Calculations on gaseous Rh(O)H2⁺ (triplet, rearranged, cation of: dihydridooxorhodium) with ωB97X-D3(BJ) yield a Hirshfeld charge on Rh of 0.88 e, a Hirshfeld charge on O of -0.06 e, a Hirshfeld charge per H atom of 0.09 e, an unpaired spin population on rhodium from Hirshfeld analysis of 1.04, an unpaired spin population on oxygen from Hirshfeld analysis of 0.95 and an unpaired spin population on each hydrogen from Hirshfeld analysis of 0.00.

Calculations on gaseous RhOF (name: fluorooxorhodium) with ωB97X-D3(BJ) yield a Hirshfeld charge on Rh of 0.72 e, a Hirshfeld charge on O of -0.32 e, a Hirshfeld charge on F of -0.40 e, an unpaired spin population on rhodium from Hirshfeld analysis of 1.09, an unpaired spin population on oxygen from Hirshfeld analysis of 0.79 and an unpaired spin population on fluorine from Hirshfeld analysis of 0.13.

Calculations on gaseous Rh(MeCp)(C4H6)⁻ (doublet, rearranged, anion of: (butadiene)(methylcyclopentadienyl)rhodium) with ωB97X-D3(BJ) (remark: the ion is at best metastable) yield a Hirshfeld charge on Rh of 0.19 e and an unpaired spin population on rhodium from Hirshfeld analysis of 0.81.

Calculations on gaseous RhCl3⁺ (quartet, cation of: rhodium trichloride) with ωB97X-D3(BJ) (remark: a ground state's spin is unsure) yield a Hirshfeld charge on Rh of 0.67 e, a minimum Hirshfeld charge on a single Cl atom of 0.08 e, a maximum Hirshfeld partial charge among the Cl atoms of 0.17 e, an unpaired spin population on rhodium from Hirshfeld analysis of 1.67, a minimum stockholder (Hirshfeld) spin population at an individual Cl atom of 0.44 and a highest Hirshfeld spin population among the chlorine atoms of 0.46.

With ωB97X-D3(BJ), we obtain for gaseous Rh(MeCp)(CO)2⁻ (doublet, anion of: dicarbonyl(methylcyclopentadienyl)rhodium) a Hirshfeld charge on Rh of 0.16 e, a q_Hirshfeld(MeCp) of -0.58 e, a lowest net charge of one carbonyl ligand from Hirshfeld population analysis of -0.30 e, a most positive Hirshfeld fragment charge of any coordinated CO of -0.29 e, an unpaired spin population on rhodium from Hirshfeld analysis of 0.45 and a methylcyclopentadienyl Hirshfeld spin population of 0.22.

Calculations on gaseous Rh(NH3)⁻ (triplet, anion of: amminerhodium) with ωB97X-D3(BJ) (remark: more diffuse functions might bind the anion more; the ion is at best metastable) yield a Hirshfeld charge on Rh of -0.95 e, a q_Hirshfeld(NH3) of -0.05 e, an unpaired spin population on rhodium from Hirshfeld analysis of 1.92 and a Hirshfeld spin population on coordinated ammonia of 0.08.

Calculations on gaseous RhClBr2⁻ (quartet, anion of: dibromochlororhodium) with ωB97X-D3(BJ) (remark: a ground state's spin is unsure) yield a Hirshfeld charge on Rh of 0.32 e, a Hirshfeld charge on Cl of -0.44 e, a Hirshfeld charge per Br atom of -0.44 e, an unpaired spin population on rhodium from Hirshfeld analysis of 2.38, an unpaired spin population on chlorine from Hirshfeld analysis of 0.20 and an unpaired spin population on each bromine from Hirshfeld analysis of 0.21.

Calculations on gaseous RhH(PF3)3⁺ (doublet, cation of: hydridotris(trifluorophosphine)rhodium) with ωB97X-D3(BJ) yield a Hirshfeld charge on Rh of 0.27 e, a Hirshfeld charge on H of -0.04 e, a least positive Hirshfeld charge on one trifluorophosphine ligand of 0.23 e, a most positive Hirshfeld charge on one trifluorophosphine ligand of 0.28 e, an unpaired spin population on rhodium from Hirshfeld analysis of 0.95 and an unpaired spin population on hydrogen from Hirshfeld analysis of 0.00.

With ωB97X-D3(BJ), we obtain for gaseous RhOI⁻ (quartet, anion of: iodooxorhodium) a Hirshfeld charge on Rh of 0.05 e, a Hirshfeld charge on O of -0.51 e, a Hirshfeld charge on I of -0.54 e, an unpaired spin population on rhodium from Hirshfeld analysis of 2.06, an unpaired spin population on oxygen from Hirshfeld analysis of 0.83 and an unpaired spin population on iodine from Hirshfeld analysis of 0.11.

With ωB97X-D3(BJ), we obtain for gaseous RhCl2⁺ (quintet, cation of: rhodium dichloride) (remark: a ground state's spin is unsure) a Hirshfeld charge on Rh of 0.86 e, a Hirshfeld charge per Cl atom of 0.07 e, an unpaired spin population on rhodium from Hirshfeld analysis of 2.75 and an unpaired spin population on each chlorine from Hirshfeld analysis of 0.62.

Calculations on gaseous Rh(EtCp)(cod) (name: (1,5-cyclooctadiene)(ethylcyclopentadienyl)rhodium) with ωB97X-D3(BJ) yield a Hirshfeld charge on Rh of 0.35 e, a q_Hirshfeld(EtCp) of -0.12 e and a Hirshfeld charge on the 1,5-cyclooctadiene ligand of -0.23 e.

Calculations on gaseous RhH2F⁻ (doublet, anion of: fluorodihydridorhodium) with ωB97X-D3(BJ) yield a Hirshfeld charge on Rh of -0.10 e, a Hirshfeld charge per H atom of -0.18 e, a Hirshfeld charge on F of -0.55 e, an unpaired spin population on rhodium from Hirshfeld analysis of 1.00, an unpaired spin population on each hydrogen from Hirshfeld analysis of 0.00 and an unpaired spin population on fluorine from Hirshfeld analysis of 0.01.

Calculations on gaseous Rh(CNMe)⁻ (singlet, anion of: (methyl isocyanide)rhodium) with ωB97X-D3(BJ) yield a Hirshfeld charge on Rh of -0.52 e and a Hirshfeld charge on the methyl isocyanide ligand of -0.48 e.

With ωB97X-D3(BJ), we obtain for gaseous RhClBr2⁺ (quartet, cation of: dibromochlororhodium) (remark: a ground state's spin is unsure; the ion may have a lower form) a Hirshfeld charge on Rh of 0.55 e, a Hirshfeld charge on Cl of 0.04 e, a minimum Hirshfeld charge on a single Br atom of 0.16 e, a maximum Hirshfeld partial charge among the Br atoms of 0.25 e, an unpaired spin population on rhodium from Hirshfeld analysis of 1.59 and an unpaired spin population on chlorine from Hirshfeld analysis of 0.40.

With ωB97X-D3(BJ), we obtain for gaseous Rh(PF3)2 (name: bis(trifluorophosphine)rhodium) a Hirshfeld charge on Rh of 0.07 e, a Hirshfeld charge on each trifluorophosphine ligand of -0.04 e, an unpaired spin population on rhodium from Hirshfeld analysis of 0.73 and a Hirshfeld spin population on each trifluorophosphine ligand of 0.13.

With ωB97X-D3(BJ), we obtain for gaseous Rh(allyl)2⁺ (singlet, cation of: bis(allyl)rhodium) a Hirshfeld charge on Rh of 0.48 e and a Hirshfeld charge on each allyl ligand of 0.26 e.